First-principles data

Within LAK on r²SCAN geometries, an O atom (bonded to 4 Zn; 3.28 Å from the defect) at an O vacancy (charge +2; the missing O was bonded to 1 In, 1 Ga and 1 Zn; nearest metals Zn at 2.3 Å, In at 2.6 Å, Ga at 2.7 Å, Zn at 3.2 Å and In at 3.4 Å) in amorphous-phase InGaZnO4 (remark: such values missed their lab check; a learned potential made the glass) is found to have an oxygen-17 quadrupolar coupling C_Q of 2.40 MHz.